First-principles data

With PBE, we obtain for ScIn3N4 [P3m1] a theoretical E_g (direct) of 0.517 eV.

Calculations on S5 Se3 W4 [Pm] with LDA yield a hole eff. mass (directional harmonic avg.) of 0.761 m₀.

Calculations on Ge1 N8 Si5 [I-4] (-1.5% uniaxial strain along [110]) with LDA (remark: doubtful) yield a hole eff. mass (directional harmonic avg.) of 1.248 m₀.

Calculations on Al2 Ga1 In1 O6 [Cm] (-0.5% uniaxial strain along [100]) with PBE yield a maximum first-shell bond length around oxygen of 1.960 Å and a mean transverse normal strain of 0.164 %.

With PBE, we obtain for Al2 As4 Bi1 Ga3 [R3m] (remark: without LO-TO splitting) a highest phonon wavenumber at q = 0 (without LO–TO splitting) of 340 1/cm.

Calculations on Ge1 Hf1 O8 Ti1 Zr1 [I-4] (+2.4% biaxial strain in the (001) plane) with r2SCAN (remark: doubtful) yield a hole eff. mass (directional harmonic avg.) of 2.403 m₀.

Calculations on NbTaTi2Si4 [Pmm2] with PBEsol yield a mean atomic volume of 14.8 A^3/atom.

Calculations on Cs3 F9 Ni2 Zn1 [P63/mmc] with PBE+U yield a ΔH_f of -2.67 eV per atom.

With HSE06@PBE, we obtain for Ba2 In1 O6 Ta1 [P4/mmm] a theoretical E_g (direct) of 3.876 eV.

Calculations on HfTaVC2 [R3m] with LDA (remark: doubtful: it includes the strain energy of another functional's geometry) yield a ΔH_f of -0.61 eV per atom.

Calculations on C1 Mn4 O13 Sr5 [Pm] with PBE+U yield a lattice constant a of 8.947 Å, a b-axis lattice constant of 3.818 Å, a unit-cell edge length c of 8.968 Å and a lattice parameter β (conventional cell) of 90.30 deg.

With PBEsol, we obtain for Mo4 Nb1 Ta1 W2 [R-3m] a mean atomic volume of 15.9 A^3/atom.

With PBEsol, we obtain for Ga6AlP3As4 [R3m] (+3% uniaxial strain along [11-20], other dimensions held) a hole eff. mass (directional harmonic avg.) of 0.140 m₀, a strain energy per atom of 8.041 meV atom⁻¹ and an applied uniaxial stress (σ > 0 for tension) of 4.018 GPa.

Calculations on La5 N4 P1 [C2/m] with PBEsol yield a lattice constant a of 12.51 Å, a b-axis lattice constant of 3.774 Å, a unit-cell edge length c of 9.614 Å, a crystal density of 6.521 g/cm³, a mean nearest-neighbor separation of 2.572 Å and a lattice parameter β (conventional cell) of 118.7 deg.

With PBE+D3(BJ), we obtain for Ge2 Mg1 O6 Zn1 [R3] a m_e* of 0.26 m₀.

With BLYP, we obtain for hexagonal close-packed La a DOS within ~0.2 eV of E_F of 2.270 states/eV per atom and a Fermi velocity averaged over the Fermi surface of 2.960 10⁵ m/s.

With HSE06, we obtain for a nanosheet of Mo3 S5 Se1 a theoretical E_g of 2.31 eV.

Calculations on Al3 Ga1 O6 [R3] (+1.5% biaxial strain in the (11-20) plane) with PET-MAD-S 1.6 (machine-learned potential) yield a strain energy per atom of 5.598 meV atom⁻¹ and an average in-plane normal stress (+ tensile, − compressive) of 6.647 GPa.

Calculations on Nb2 P3 Ta1 [I4/mmm] with PBE yield a ΔH_f of -0.57 eV per atom.

Calculations on KMoAsCl2 [P-6m2] with LDA (remark: doubtful: it includes the strain energy of another functional's geometry) yield a ΔH_f of -0.85 eV per atom.

With PET-OMat-S (machine-learned potential), we obtain for a nanosheet of Nb1 Se2 (+1% biaxial strain in its plane) a strain energy per atom of 2.122 meV atom⁻¹ and a mean normal membrane stress (tension positive) of 0.963 N/m.

Calculations on a nanosheet of In2 Se1 Te1 with HSEsol yield a theoretical E_g (direct) of 1.842 eV.

Calculations on a nanosheet of F1 N1 Pb1 Sn1 (-1.2% biaxial strain in its plane) with PBE yield an electron affinity of 4.94 eV.

Calculations on Ba8 Fe1 Rh4 [Pm-3m] with PBE yield a mean atomic volume of 34.9 A^3/atom.

Calculations on wurtzite GaN [P63mc] with HSE03 yield a theoretical E_g (direct) of 2.985 eV. In the lab, it shows a band gap of 3.45 eV (wurtzite, 298 K).

Calculations on Cl1 O4 Tl1 [F-43m] (+0.75% biaxial strain in the (110) plane) with LDA yield a theoretical E_g of 4.57 eV.

Calculations on Mn1 N2 Si1 [Pna21] (+3% shear strain between [100] and [001]) with PBE yield a maximum site-projected spin moment of 3.627 μB, a strain energy per atom of 2.152 meV atom⁻¹ and a shear stress σ_s of 2.154 GPa.

Calculations on In2 N4 Sc1 Y1 [Cm] (+4.5% shear strain between [001] and [010]) with optB88-vdW (remark: doubtful) yield a hole eff. mass (directional harmonic avg.) of 0.598 m₀.

With PET-OMat-S (machine-learned potential), we obtain for Ga2 Pt1 [Fm-3m] (on the lattice of PtSn2) a K_0 of 15 GPa.

Calculations on Sr2AlTaO6 [P4/mmm] (at 2 GPa) with PBEsol yield a mean atomic volume of 11.9 A^3/atom.

With PW91, we obtain for C2 Hf1 Si1 Ta2 [P-3m1] a DOS within ~0.2 eV of E_F of 0.583 states/eV per atom.

With PET-OMat-S (machine-learned potential), we obtain for Nb2 O10 P1 Ta1 [Pm] a frequency of the lowest Γ-point optical mode (negative values denote imaginary frequencies) of -288.6 1/cm.